Simulation summary

| Crystal | Space group | Case | Functional | Result |
|---|---|---|---|---|
| PtNiGe$_{2}$ | Pmc2$_{1}$ | -2.4% biaxial strain in the (001) plane | PET-OMat-S (machine-learned potential) | energy relative to the unstrained structure 7.167 meV atom⁻¹; average in-plane stress (tensile positive) -3.257 GPa |
| ScGaAlInO6 | R3 | +1.5% uniaxial strain along [0001] | DFT (LDA) | mean atomic volume 10.3 Å³ per atom |